Simulation summary

## 4H-SiC (P6₃mc), sulfur-magnesium pair (S(C)–Mg(Si)), 4H, q = 0, Si site with 4 C at 1.88–1.89 Å and C site with 4 Si at 1.89 Å
r²SCAN results
remark: such values missed their lab check
initial-state Si 2p binding-energy shift from the perfect crystal (one atom 4.4 Å from the defect's centre): 0.40 eV

## Si(100)-(2×1), with one F on each dimer atom, S atom (in F4S, which has no bond to the surface; bonded to 4 F) of reacted SF6 (split into F4S (with no bond to the surface) and 2 × F (on Si)), coverage 0.85 per nm²
r2SCAN ΔSCF on r2SCAN+rVV10 geometries results
remark: not checked against measurements; other products may be lower; less sure, as electrons probably drifted into a level that the hole pulls down; a charge-transfer final state, so the main line may lie higher
core-level S 2p3/2 binding-energy shift (relative to S bonded to 6 F in gaseous SF6): -4.58 eV
final-state (screening) part of the S 2p3/2 shift (relative to S bonded to 6 F in gaseous SF6): -2.20 eV

## ordered Mg₀.₂₅Zn₀.₇₅Se (P4̄3m), interstitial potassium (Kᵢ), alloy with an ordered atomic arrangement
DD-RSH-CAM results
remark: this charge state isn't settled
distance from the K atom to its nearest neighbour, Se (charge -1): 2.91 Å

## Al₀.₆₇Sc₀.₃₃N:As (wurtzite, 8.33% of anion sites substituted), zero stress, one Al₃₂Sc₁₆N₄₄As₄ special quasirandom structure (SQS)
r2SCAN+rVV10 results
volume per cation site: 24.48 Å³
c/a ratio: 1.543
mean internal parameter u: 0.3934

## clean (111) surface of copper, C atom (in C2H6N; bonded to 3 H and N; one of 2 alike) of the adsorbed product of the step Ta(NMe2)5 → Ta(NMe2)4* + NMe2*, 1.14 nm⁻² coverage
r2SCAN on r2SCAN+rVV10 geometries results
remark: the product may have lower forms
Bader charge of C (ground state): 0.38 e
range of the initial-state C 1s shifts over the like atoms (highest less lowest): 0.10 eV

## amorphous InGaZnO4, O atom (bonded to 2 Ga and 1 Zn; to 2 Ga and 2 Zn without the defect; 2.62 Å from the defect) at an O vacancy (charge +2; the missing O was bonded to 1 In, 1 Ga and 2 Zn; nearest metals Zn at 2.2 Å, Zn at 2.4 Å, Ga at 2.5 Å, In at 2.6 Å and Ga at 3.5 Å)
r²SCAN results
remark: such values missed their lab check; a learned potential made the glass
quadrupole coupling C_Q of ¹⁷O: 3.43 MHz
field-gradient asymmetry η: 0.28

## hexagonal La2O3 (P-3m1), vacancy of O next to interstitial H, charge -3, spin 1, on the O site with 4 La at a mean 2.39 Å, about C3v symmetry, nucleus: O with 4 La at 2.34 to 2.43 Å, 2.39 Å from the atom with the most spin, mean of 6 alike
HSE06 results
remark: not fully relaxed
principal ¹⁷O hyperfine value (smallest in size): -0.16 MHz
principal ¹⁷O hyperfine value (middle in size): -0.63 MHz
principal ¹⁷O hyperfine value (largest in size): -3.06 MHz
core-polarization part of the isotropic ¹⁷O hyperfine coupling: 0.55 MHz

## SiHCl₃* dissociation to SiHCl₂* + Cl* on the Ni/Si termination of NiSi(111), Cl-precovered at 6.9 nm⁻², periodic surface cell of 1.16 square nanometres
rev-vdW-DF2 results
remark: the layer rearranges into a higher form than its reference, and a lower one may exist
Si-Cl distance in the transition state (breaking bond): 2.48 Å
magnitude of the transition state's imaginary frequency (rigid slab): 111 cm-1
net Bader charge on the adsorbate in the transition state: -0.39 e
zero-point correction to the forward barrier: -0.02 eV

## N_O + H near the interface of amorphous Al₂O₃ on amorphous InGa₃Zn₂O₈, depth in a-InGa₃Zn₂O₈ = 2.5 Å, relative to interface 1
HSE06 results
remark: one site in one model; the glass itself may hold the carrier; the passivant doesn't stay bonded at the defect; includes a wider rearrangement of the stack; an unsure charge correction; this method missed its lab check
transition level above valence band of amorphous InGa3Zn2O8 (+6/0): 2.11 eV
transition level above valence band of amorphous InGa3Zn2O8 (+5/0): 2.10 eV

## P/Rh(100) adlayer system with atomic P, periodic surface cell of 1.16 square nanometres
r2SCAN+rVV10//rev-vdW-DF2 results
mean formation energy per adsorbate (10.3 per nm², against PH3(g) and H2(g)): -2.15 eV
mean formation energy per adsorbate (13.8 per nm², against PH3(g) and H2(g)): -1.57 eV

## reaction Sc(acac)3* → Sc(acac)2* + acac* on Al/Sc-terminated Al3Sc(111) precovered with 1.5 acac per nm², 2.03 nm² cell, acac: acetylacetonate
r2SCAN+rVV10//rev-vdW-DF2 results
remark: the same calculation in rev-vdW-DF2 missed its lab check on clean surfaces' barriers; the saddle has no imaginary mode on a rigid slab; DFT didn't follow the whole path
activation barrier from the adsorbed reactant: 1.32 eV
energy of the transition state relative to the gas-phase reactant: -1.18 eV
energy of the transition state less that on the clean surface, both relative to the gas: 1.21 eV

## polar orthorhombic (Pca21) Hf₀.₅Zr₀.₅O₂ with Sn on 6.25% of the cation sites, in-plane lattice fixed to the polar phase's (111) plane at +2% biaxial strain, most stable orientation of this phase, one Hf₁₅Zr₁₅Sn₂O₆₄ special quasirandom structure
r2SCAN+rVV10 results
remark: not checked against measurements
shortest edge of the pseudocubic cell: 5.073 Å
middle edge of the pseudocubic cell: 5.095 Å
longest edge of the pseudocubic cell: 5.316 Å